First-principles data

* orthorhombic Cd₂InAsS₂(130) slab [Cmc2₁, No. 36]: r2SCAN+rVV10 surface energy σ 0.54 J m⁻²